DFT results

Task: estimate the r2SCAN on HSE06 geometries result for C on B's site next to Mg on B's site in h-BN [P63/mmc] (at the measured lattice, charge -1, spin 1/2, about C1 symmetry, nucleus: B with 3 N at 1.43 to 1.44 Å, 2.47 Å from the atom with the most spin) (remark: this charge is never the stable one).
Answer: boron-11 quadrupole coupling constant (QCC) 3.58 MHz and site spin magnetisation (Voronoi-cell integration) 0.026 electrons